First-principles data

Formula  Space group  System  Functional  Remark  Isotropic HFCC of magnesium-25 [MHz]  Anisotropic ²⁵Mg hyperfine coupling constant b (A∥ = a + 2b) [MHz]
ferroelectric orthorhombic HfO2  -  substitutional Mg impurity at the Hf site neighboring the O vacancy, charge +1, spin 1/2, on the O site with 3 Hf at a mean 2.10 Å, about C1 symmetry, nucleus: Mg with 6 O at 2.05 to 2.27 Å, part of the defect, 2.24 Å from the atom with the most spin  DD-PBE0 on HSE06 geometries  this charge is never the stable one; the electron may be partly the host's own; the isotropic part lacks core polarization  1.57  -0.27
sapphire (Al2O3)  -  substitutional C impurity at the Al site neighboring a substitutional Mg impurity at the Al site, charge +2, spin 1, about C1 symmetry, nucleus: Mg with 6 O at 1.94 to 2.25 Å, part of the defect, 1.97 Å from the atom with the most spin  HSE06 hybrid DFT  the isotropic part lacks core polarization  1.26  -0.17
MgO  Fm-3m  Pt on Mg's site, charge +1, spin 1/2, about D4h symmetry, nucleus: Mg with 6 O at 2.07 to 2.15 Å, 3.01 Å from the atom with the most spin, mean of 8 alike  DD-PBE0 on HSE06 geometries  the isotropic part lacks core polarization  0.66  -0.12
4H-SiC  P63mc  Mg on Si's site next to vanadium (V, which isn't a vacancy) on Si's site, 4H polytype, charge 0, spin 1/2, on the hexagonal site of Si and the quasi-cubic site of Si, about C1 symmetry, nucleus: Mg with 4 C at 2.06 to 2.16 Å, part of the defect, 2.16 Å from the atom with the most spin  PBEsol on HSE06 geometries  rough, as it's sensitive to the k-mesh; the isotropic part lacks core polarization  3.31  -2.77
cubic GaAs  -  substitutional Mg impurity at the Ga site neighboring the As vacancy, charge +1, spin 1/2, about C3v symmetry, nucleus: Mg with 3 As at 2.55 to 2.56 Å, part of the defect, 4.09 Å from the atom with the most spin  DD-PBE0 on HSE06 geometries  this charge is never the stable one; not fully relaxed; the isotropic part lacks core polarization  -4.66  -1.22
α-GaN  -  substitutional Li impurity at the Ga site neighboring a substitutional Mg impurity at the Ga site, charge -1, spin 1, about Cs symmetry, nucleus: Mg with 4 N at 2.02 to 2.05 Å, part of the defect, 2.04 Å from the atom with the most spin  HSE06 hybrid DFT  the isotropic part lacks core polarization  1.64  -0.38
c-BN  -  substitutional Mg impurity at the B site, charge +1, spin 1, about C3v symmetry, nucleus: Mg with 4 N at 1.82 to 1.85 Å, part of the defect, 1.85 Å from the atom with the most spin  DD-PBE0 on HSE06 geometries  probably depends on the cell's size; the isotropic part lacks core polarization  10.3  1.62